Calculated properties

Calculations on a surface Ti atom (bonded to 5 O, and to O of the adsorbate; 0.6 Å below the adsorbate-free surface's top heavy atom) beside intact adsorbed AlMe2(OiPr) on bare anatase-phase TiO2 (101) substrate (at a coverage of 0.86/nm²) with HSE06 ΔSCF on r²SCAN+rVV10 geometries (remark: its lab check passed, but had no case like this; its calibration, in a metal, may not carry over; less sure, as electrons probably drifted into a level that the hole pulls down; less sure for a transition metal in a compound) yield a BE(Ti 2p3/2) relative to E_vac of the surface prior to adsorption (single-line experimental calibration) of 463.69 eV.
With PBEsol ΔSCF on r²SCAN+rVV10 geometries, we obtain for a surface Ti atom (bonded to 5 N, and to F of the adsorbate; 0.2 Å above the adsorbate-free surface's top heavy atom; one of 3 alike) beside reacted SF4 (split into FS (on Ti) and 3 × F (on Ti)) on bare, unpassivated (100) TiN (at a coverage of 0.86/nm²) (remark: its lab check passed, but had no case like this; its calibration, in a metal, may not carry over; other products may be lower) a BE(Ti 2p3/2) relative to the Fermi edge with single-line experimental calibration of 455.62 eV.
Calculations on a surface Ti atom (bonded to H and 8 Si, and to Si of the adsorbate; level with the adsorbate-free surface's top heavy atom; one of 2 alike) beside intact adsorbed SiH3 on bare C54-TiSi2(001) (coverage 0.64 per nm²) with r²SCAN ΔSCF on r²SCAN+rVV10 geometries (remark: its lab check passed, but had no case like this; the thin slab distorts; the surface is metastable, as it has a lower form; its calibration, in a metal, may not carry over) yield a BE(Ti 2p3/2) relative to the Fermi edge with single-line experimental calibration of 453.91 eV.